triclinic Am2(C2O4)3·6H2O (P-1)
functional: r2SCAN+rVV10
mean Bader charge on americium atoms: 2.27 e
mean Bader charge on hydrogen atoms: 0.64 e
mean Bader charge on carbon atoms: 1.75 e
mean Bader charge on oxygen atoms: -1.26 e

Ba2ErCl7 (P21/c)
functional: r2SCAN+rVV10
mean Bader charge on barium atoms: 1.63 e
mean Bader charge on erbium atoms: 2.14 e
mean Bader charge on chlorine atoms: -0.77 e

triclinic C22H42 (P-1)
functional: r2SCAN+rVV10
mean Bader charge on carbon atoms: 0.00 e
mean Bader charge on hydrogen atoms: 0.00 e

monoclinic Mg2N6ScTa3 (C2/m)
functional: r²SCAN
mean Bader charge on magnesium atoms: 1.73 e
mean Bader charge on scandium atoms: 1.81 e
mean Bader charge on tantalum atoms: 2.16 e
mean Bader charge on nitrogen atoms: -1.96 e

tetragonal Ir2SiZn (P4/mmm)
functional: r²SCAN
mean Bader charge on iridium atoms: -1.14 e
mean Bader charge on zinc atoms: 0.58 e
mean Bader charge on silicon atoms: 1.69 e

LaMgIr4 (F-43m)
functional: r²SCAN
mean Bader charge on lanthanum atoms: 1.51 e
mean Bader charge on magnesium atoms: 1.64 e
mean Bader charge on iridium atoms: -0.79 e

triclinic Na4NiO6Po (P-1)
functional: r2SCAN+U
mean Bader charge on sodium atoms: 0.87 e
mean Bader charge on nickel atoms: 1.30 e
mean Bader charge on polonium atoms: 2.89 e
mean Bader charge on oxygen atoms: -1.27 e

orthorhombic Ir2Ni2W3 (Cmmm)
functional: r²SCAN
mean Bader charge on tungsten atoms: 0.83 e
mean Bader charge on nickel atoms: -0.33 e
mean Bader charge on iridium atoms: -0.92 e

tetragonal GaRh4Zn3 (I4/mmm)
functional: r²SCAN
mean Bader charge on rhodium atoms: -0.52 e
mean Bader charge on zinc atoms: 0.48 e
mean Bader charge on gallium atoms: 0.64 e

orthorhombic AgF8Ra2 (Immm)
functional: r²SCAN
mean Bader charge on silver atoms: 1.55 e
mean Bader charge on radium atoms: 1.78 e
mean Bader charge on fluorine atoms: -0.64 e

cubic AlCoFeSi (F-43m)
functional: r²SCAN
mean Bader charge on iron atoms: -1.05 e
mean Bader charge on cobalt atoms: -1.22 e
mean Bader charge on aluminum atoms: 2.23 e
mean Bader charge on silicon atoms: 0.04 e

rhombohedral Cd4F6Se (R-3m)
functional: r²SCAN
mean Bader charge on cadmium atoms: 1.38 e
mean Bader charge on selenium atoms: -0.88 e
mean Bader charge on fluorine atoms: -0.77 e

tetragonal Cl8LaTl5 (I-4)
functional: r2SCAN+rVV10
mean Bader charge on thallium atoms: 0.74 e
mean Bader charge on lanthanum atoms: 2.12 e
mean Bader charge on chlorine atoms: -0.73 e

LiCa2Mn2Si5O14(OH) (P-1)
functional: r2SCAN+U
mean Bader charge on lithium atoms: 0.91 e
mean Bader charge on calcium atoms: 1.64 e
mean Bader charge on manganese atoms: 1.58 e
mean Bader charge on hydrogen atoms: 0.65 e
mean Bader charge on silicon atoms: 3.32 e
mean Bader charge on oxygen atoms: -1.64 e

orthorhombic BMoNb (Cmcm)
functional: r²SCAN
mean Bader charge on niobium atoms: 1.17 e
mean Bader charge on molybdenum atoms: -0.13 e
mean Bader charge on boron atoms: -1.04 e

orthorhombic AlF6MgRb (Imma)
functional: r²SCAN
mean Bader charge on rubidium atoms: 0.94 e
mean Bader charge on magnesium atoms: 1.80 e
mean Bader charge on aluminum atoms: 2.64 e
mean Bader charge on fluorine atoms: -0.90 e